DFT results

Compound, Symmetry, System, Functional, Remark, Total net spin on carbon atoms [electrons], Total net spin on magnesium atoms [electrons], Total net spin on silicon atoms [electrons], Total net spin on titanium atoms [electrons]
4H-SiC, P63mc, "Mg on Si's site next to Ti on Si's site, 4H polytype, charge 0, spin 1, on the quasi-cubic site of Si and the quasi-cubic site of Si, about C1 symmetry", DD-PBE0 on HSE06 geometries, the ground state is unsure, 1.78, 0.10, 0.08, 0.04